- KVBr$_{4}$Cl$_{2}$ (I$\bar{4}$m2): GGA-PBEsol (remark: doubtful: the cell and its end members may not have kept one structure) energy of mixing ΔE$_{mix}$ (reference states: KVCl$_{6}$ and KVBr$_{6}$, both in space group F$\bar{4}$3m) -5.694 meV per atom
- KVBrCl5 (Imm2): r²SCAN (remark: doubtful: the cell and its end members may not have kept one structure) energy of mixing ΔE$_{mix}$ (reference states: KVCl$_{6}$ and KVBr$_{6}$, both in space group F$\bar{4}$3m) 0.469 meV per atom